First-principles data

Ga2Al3P2Sb3 (space group R3m), at 6 GPa by r²SCAN (remark: without LO-TO splitting) => highest Γ-point phonon frequency 409 cm-1
Ca2PdCuP2 (space group P-6m2) by AM05 => mean atomic volume 18.7 A^3/atom